| formula | system | theory | interatomic distance r(Si-Sb) for the bond to the departing group [angstrom] | new Si–O bond length [angstrom] | angle subtended at the central atom by the added group and the leaving group [degrees] |
|---|---|---|---|---|---|
| third intermediate in the aqueous cleavage of the Si-Sb bond of SiF3-SbH2 (a cluster model of antimony-doped silicon) by F⁻ | 3 further explicit waters, etchant at 1 mol/L, associative path; at this point: with the bond broken and a new group on the center | B3LYP-D4/C-PCM | 6.422 | 1.704 | 4 |